Computed values

compound	symmetry	case	theory	remark	formation energy [eV]
BaGaSbF	P4/nmm, no. 129	N_i^{×} center, 32-atom supercell, referenced to the pure elements	rev-vdW-DF2	doubtful: it includes the strain energy of another functional's geometry	0.88
CsPb2F5	I4/mmm, no. 139	V_Pb^{×} center, 32-atom supercell, referenced to the pure elements	BLYP	doubtful: it includes the strain energy of another functional's geometry	5.27
Ti2MnPt2PdAl2	P-4m2, no. 115	V_Pt^{×} center (next to 4 Al, 4 Mn and 4 Ti), 32-atom supercell, referenced to the pure elements	PET-MAD-S 1.6 (machine-learned potential)	doubtful: it relaxed to a cell whose proportions differ from the given one's by over 8%	2.15
ScZr3N	Pm-3m, no. 221	V_Zr^{×} center, 35-atom supercell, referenced to the pure elements	MACE-MPA-0 (machine-learned potential)	-	3.06
Ti2NbB4	Immm, no. 71	V_B^{×} center (3-fold site), 35-atom supercell, referenced to the pure elements	N12	doubtful: it includes the strain energy of another functional's geometry	3.24
Ba2NbN3	C2/c, no. 15	V_Nb^{×} center, 24-atom supercell, referenced to the pure elements	r²SCAN	-	11.86
Ti2V3Fe	R-3m, no. 166	Fe_V^{×} center, 24-atom supercell, referenced to the pure elements	PET-OMat-S (machine-learned potential)	-	-0.57
CuInHf2O6	R3, no. 146	V_Hf^{×} center (site 1 of 2), 40-atom supercell, referenced to the pure elements	r²SCAN+D3(BJ)	doubtful	9.48
SnGeSi6	Pmm2	neutral Sn vacancy, 32-atom cell, from the pure elements	r²SCAN	-	2.62
MgScAu4Zn2	R-3m	neutral Au-on-Mg antisite, 32-atom cell, from the pure elements	MACE-MPA-0 (machine-learned potential)	-	1.30
ordered Sn0.375Ge0.5625Si0.0625	Cm, no. 8	V_Ge^{×} center (site 9 of 9), 32-atom supercell, referenced to the pure elements	TPSS	doubtful: it includes the strain energy of another functional's geometry	1.05
SnGeSi4N8	Pm, no. 6	Ge_Si^{×} center (site 1 of 4), 28-atom supercell, referenced to the pure elements	r²SCAN	-	2.34
IrAsTe	Pmn2_1, no. 31	Ir_Te^{×} center, 24-atom supercell, referenced to the pure elements	rSCAN	doubtful: it includes the strain energy of another functional's geometry	2.91
Rb4MnBr6	R-3c, no. 167	V_Br^{×} center, 44-atom supercell, referenced to the pure elements	HSE06	-	4.01
WMnPd14	P4/mmm	neutral Mn-on-Pd antisite (site 1 of 5), 32-atom cell, from the pure elements	HSE06	doubtful: it includes the strain energy of another functional's geometry	-1.92
Hf3NbCN2	Imm2, no. 44	V_Hf^{×} center (site 2 of 3), 35-atom supercell, referenced to the pure elements	BLYP	doubtful: it includes the strain energy of another functional's geometry	1.83
CoPt4Ni3Si4	Pm, no. 6	V_Si^{×} center (next to 2 Co, 4 Ni and 3 Pt), 24-atom supercell, referenced to the pure elements	GGA-PBEsol	-	3.06
ZrNi5Al4	P4/mmm, no. 123	V_Zr^{×} center, 40-atom supercell, referenced to the pure elements	LDA	doubtful: it includes the strain energy of another functional's geometry	2.87
Ir2Al3	P-3m1, no. 164	Al_Ir^{×} center, 45-atom cell, Al-rich growth conditions	SevenNet-0 (machine-learned potential)	-	-1.20
Mo2AsS2	P-1, no. 2	S_As^{×} center, 30-atom supercell, referenced to the pure elements	PET-OMAD-S (machine-learned potential)	-	-0.53
Hf3Rh4In	R-3m, no. 166	V_Hf^{×} center (8-fold site), 32-atom supercell, referenced to the pure elements	HSE06	doubtful: it includes the strain energy of another functional's geometry	2.86
CrAlSe3	Cmc2_1, no. 36	Se_Al^{×} center, 30-atom supercell, referenced to the pure elements	rVV10	-	3.42
Hf3Zr7Ga3Sb3	P-62m, no. 189	Hf_Zr^{×} center (15-fold site), 32-atom supercell, referenced to the pure elements	HSE06	doubtful: it includes the strain energy of another functional's geometry	0.30
TaBi6O12	R-3, no. 148	He_i^{×} center, 38-atom supercell, referenced to the pure elements	vdW-DF3-opt2	doubtful: it includes the strain energy of another functional's geometry	0.48